DFT results

Within DFT-PBEsol, TiW$_{7}$ in Im-3m, #229 is found to have a mean atomic volume of 15.6 Å3/atom. CdGeP$_{2}$ chalcopyrite(110) was studied in the study of adsorption in HSE06+D4 (starting from r2SCAN's structures), where its O adsorption energy (HSE06+D4) equals 0.51 eV, its S adsorption energy (HSE06+D4) equals -0.29 eV and its HSE06-D4 adsorption energy of O relative to that of S equals 0.802 eV. Within DFT (r2SCAN), LaIn$_{4}$(010) in Cmmm, #65 is found to have a γ$_{surf}$ of 0.61 J m⁻². monoclinic Li$_{2}$SnO$_{3}$ in C2/c, #15 was studied in DFT (r2SCAN), where its calculated energy band gap equals 4.12 eV. ZrTeS in P3m1, #156 was studied in r2SCAN+rVV10 (remark: without spin-orbit coupling), where its calculated energy band gap equals 0.00 eV. Within DFT (r2SCAN), a neutral Cu vacancy in AgCuCdSnSe$_{4}$ in I-4, #82 (Cu-rich) is found to have an E$_{form}$ of 0.67 eV. TbPdSb$_{2}$ in P4/nmm, #129 was studied in DFT (r2SCAN), where its mean atomic volume equals 23.5 Å3/atom. Al3Ni2Nd in P6/mmm was studied in DFT (r2SCAN), where its ρ$_{calc}$ equals 5.81 g cm⁻³, its ΔE vs. competing phases equals 28 meV atom⁻¹ and its total DOS at the Fermi energy equals 0.56 per eV per atom. K$_{2}$HgSnS$_{4}$ in I-42m, #121 was studied in r2SCAN+rVV10, where its mean atomic volume equals 25.1 Å3/atom. LiNi$_{2}$Cu$_{3}$ in Pmma, #51 was studied in r2SCAN+rVV10 (remark: the magnetic order is undecided), where its net magnetization equals 0.00 Bohr magnetons per atom. Cu$_{2}$InAlSe$_{3}$S in P1, #1 was studied in r2SCAN+rVV10, where its calculated energy band gap equals 0.82 eV. Hf$_{3}$N in R-3c, #167 was studied in r2SCAN+rVV10, where its ρ$_{calc}$ equals 13.28 g cm⁻³, its ΔE vs. competing phases equals 22 meV atom⁻¹, its cohesive energy equals 7.28 eV atom⁻¹ and its total DOS at the Fermi energy equals 0.65 per eV per atom. La11V4O26 in P1 was studied in r2SCAN+U, where its shear modulus G equals 41 GPa and its Young's modulus E equals 108 GPa. Within RPA on RPBE's orbitals, for r2SCAN's lowest face, NiRuGa$_{2}$ in P4/mmm, #123 is found to have a surface energy in the random phase approximation of 1.70 J m⁻². Within DFT (r2SCAN), Gd$_{8}$Ga$_{7}$AlO$_{24}$(20-3) in P-1, #2 is found to have an E$_{vac}$ − E$_{VBM}$ of 6.46 eV. ZrNb$_{2}$Te$_{6}$ in C2/m, #12 was studied in r2SCAN+rVV10, where its formation energy per atom equals -0.66 eV atom⁻¹. Within r2SCAN+rVV10, CdZn$_{4}$Se$_{4}$S in Imm2, #44 is found to have a mean atomic volume of 22.9 Å3/atom. Within DFT (r2SCAN), Ta$_{3}$GaC in Cmcm, #63 is found to have a formation energy per atom of -0.55 eV atom⁻¹. tetragonal chalcocite (Cu$_{2}$S) was studied in derived from HSE06, and from the study of doping limits (r2SCAN, against HSE06's band edges), where its energy difference between the n-type and p-type doping limits equals 1.27 eV. Within r2SCAN+rVV10, NbV$_{3}$C$_{2}$ in Imma, #74 is found to have a mean atomic volume of 11.8 Å3/atom. Within hybrid DFT (HSE06), Zn$_{4}$O(AsO$_{4}$)$_{2}$ in P2$_{1}$/c, #14 is found to have a calculated energy band gap of 3.81 eV. AgZnGaSe$_{3}$ in Cm, #8 was studied in QSGW with the vertex, where its bandgap E$_{g}$ (QSGW + vertex) equals 1.57 eV and its lowest direct QP bandgap (QSGW incl. vertex correction) equals 1.61 eV. Within DFT-PBEsol, Sr$_{2}$Rh$_{3}$Zn in R-3m, #166 is found to have a B$_{0}$ of 104 GPa. Li$_{4}$Mn$_{3}$OF$_{11}$(10-1) in P1, #1 was studied in r2SCAN+U (remark: may be polar), where its γ$_{surf}$ equals 0.51 J m⁻².